DFT results

formula, space group, case, theory, log₁₀ Dtr of H (or upper bound) at 600 K for a vacancy fraction of 2% on its sublattice (universal-potential MD) [cm²/s], "log₁₀ of the MD-simulated 600 K H ionic conductivity σ (H vacancy fraction 2%, universal MLIP, may be an upper limit) [S/cm]", activation energy of hydrogen self-diffusion with 2% vacancies on the hydrogen sublattice from molecular dynamics with a universal machine-learning interatomic potential [eV]
hexagonal Ca1 H6 Sr2, "P-62m, hexagonal", "element: H, temperature: 600, vacancies: 2", "PET-MAD, by classical dynamics", -6.54, -1.39, 0.43